Computed values

We ran harmonic transition-state theory on optB88-vdW//rev-vdW-DF2 on the reaction Rh(C2H4)2(acac)* → Rh(C2H4)2* + acac* on Rh(211) precovered with 11.2 B per nm² (1.78 nm² cell, acac: acetylacetonate) (remark: the same calculation in rev-vdW-DF2 missed its lab check on clean surfaces' barriers; DFT didn't follow the whole path; may be too fast, as any rise to the separated fragments isn't counted) and found that its log10(k$_f$/s⁻¹) at 200 °C is 6.8, its log10(k$_f$/s⁻¹) at 300 °C is 8.0, its log10(k$_f$/s⁻¹) at 400 °C is 8.8 and its base-10 logarithm of the reactive sticking coefficient at 300 °C is 0.0.
When the reaction Ru(acac)* → Ru* + acac* on Ru(10-15) (acac: acetylacetonate) is calculated with harmonic transition-state theory on RPBE//rev-vdW-DF2, the log10(k$_f$/s⁻¹) at 200 °C is 7.4, the log10(k$_f$/s⁻¹) at 300 °C is 8.3, the log10(k$_f$/s⁻¹) at 400 °C is 8.9 and the lg(k$_{rev}$/s⁻¹) at 300 °C, site-normalised, unit coverages is 6.1.
When NO* dissociation to N* and O* on the Mo(110) surface is calculated with harmonic transition-state theory on optB88-vdW//rev-vdW-DF2 (remark: the same calculation in rev-vdW-DF2 missed its lab check on barriers; no saddle was found on the path), the log10(k$_f$/s⁻¹) at 200 °C is 13.0, the log10(k$_f$/s⁻¹) at 300 °C is 13.1, the log10(k$_f$/s⁻¹) at 400 °C is 13.1 and the lg(k$_{rev}$/s⁻¹) at 300 °C, site-normalised, unit coverages is -15.0.